Simulation summary

| Crystal | Functional | Remark | Pressure [GPa] |
|---|---|---|---|
| amorphous B37N31Si17H15 at 2.636 g/cm³ | r2SCAN+rVV10 | a learned potential made the glass | 6.9 |
| non-crystalline Si₃₉N₃₆C₂₅ (3.017 g/cm3) | r2SCAN+rVV10 | a learned potential made the glass | 1.1 |
| amorphous C73H27 at 2.692 g/cm³ | r2SCAN+rVV10 | a learned potential made the glass; the glass is under strong stress | 18.3 |
| amorphous Si45N30C25 at 2.381 g/cm³ | r2SCAN+rVV10 | a learned potential made the glass | -9.7 |
| non-crystalline C₈H₅N₂₉Si₅₈ (2.353 g/cm3) | r2SCAN+rVV10 | a learned potential made the glass | -4.1 |
| non-crystalline C₉₁H₉ (2.639 g/cm3) | r2SCAN+rVV10 | a learned potential made the glass | 7.2 |
| amorphous C48N22Si16H14 at 2.307 g/cm³ | r2SCAN+rVV10 | a learned potential made the glass | 2.1 |
| non-crystalline Si₅₃N₂₆O₈H₁₃ (at.%, 2.185 g/cm3) | r2SCAN+rVV10 | a learned potential made the glass | -1.5 |
| non-crystalline Si₉₁O₉ (at.%, 2.122 g/cm3) | r2SCAN+rVV10 | a learned potential made the glass | -2.8 |
| non-crystalline C₇₈H₂₂ (2.661 g/cm3) | r2SCAN+rVV10 | a learned potential made the glass; the glass is under strong stress | 13.7 |
| non-crystalline H₂₅N₃₅Si₄₀ (2.355 g/cm3) | r2SCAN+rVV10 | a learned potential made the glass | -1.3 |
| non-crystalline B₄₆H₈N₄₆ (2.595 g/cm3) | r2SCAN+rVV10 | a learned potential made the glass | 2.3 |
| amorphous C83Si17 at 2.318 g/cm³ | r2SCAN+rVV10 | a learned potential made the glass | -4.2 |
| non-crystalline C₅₆H₄₄ (1.587 g/cm3) | r2SCAN+rVV10 | a learned potential made the glass | 3.0 |
| non-crystalline C₈₆Si₁₄ (2.737 g/cm3) | r2SCAN+rVV10 | a learned potential made the glass | 7.3 |
| non-crystalline C₂₁H₉N₂₇Si₄₃ (2.429 g/cm3) | r2SCAN+rVV10 | a learned potential made the glass | -8.0 |
| non-crystalline H₃₃N₁₇Si₅₀ (1.855 g/cm3) | r2SCAN+rVV10 | a learned potential made the glass | -0.7 |
| non-crystalline C₇₈Si₁₂N₁₀ (2.851 g/cm3) | r2SCAN+rVV10 | a learned potential made the glass; the alloy has partly unmixed | 7.3 |
| non-crystalline B₄₇C₇H₅N₄₁ (2.951 g/cm3) | r2SCAN+rVV10 | a learned potential made the glass | 7.9 |
| non-crystalline B₄₅H₁₀N₄₅ (2.559 g/cm3) | r2SCAN+rVV10 | a learned potential made the glass | 4.9 |
| amorphous B78N22 at 2.094 g/cm³ | r2SCAN+rVV10 | a learned potential made the glass; the alloy has partly unmixed | -2.2 |
| non-crystalline C₆₉B₁₆Si₁₅ (2.917 g/cm3) | r2SCAN+rVV10 | a learned potential made the glass | 5.9 |
| non-crystalline C₈₉Si₁₁ (3.115 g/cm3) | r2SCAN+rVV10 | a learned potential made the glass | 5.8 |
| non-crystalline Si₅₄C₄₆ (2.253 g/cm3) | r2SCAN+rVV10 | a learned potential made the glass | -7.8 |
| amorphous C56B35N9 at 2.720 g/cm³ | r2SCAN+rVV10 | a learned potential made the glass | 5.2 |
| non-crystalline C₅₅H₃₃Si₁₂ (2.372 g/cm3) | r2SCAN+rVV10 | a learned potential made the glass; the glass is under strong stress | 12.5 |
| amorphous C51H49 at 2.213 g/cm³ | r2SCAN+rVV10 | a learned potential made the glass; the glass is under strong stress | 27.3 |
| non-crystalline B₂₀C₆₃N₁₇ (at.%, 2.877 g/cm3) | r2SCAN+rVV10 | a learned potential made the glass | 8.6 |
| non-crystalline B₆₀C₇H₃₃ (1.481 g/cm3) | r2SCAN+rVV10 | a learned potential made the glass; the alloy has partly unmixed | -0.2 |
| amorphous B67Si24N9 at 2.292 g/cm³ | r2SCAN+rVV10 | a learned potential made the glass | -4.9 |
| non-crystalline Si₆₄C₂₆N₁₀ (2.417 g/cm3) | r2SCAN+rVV10 | a learned potential made the glass | -5.0 |
| non-crystalline C₅₁H₂₀N₁₃Si₁₆ (2.572 g/cm3) | r2SCAN+rVV10 | a learned potential made the glass; the alloy has partly unmixed | 7.5 |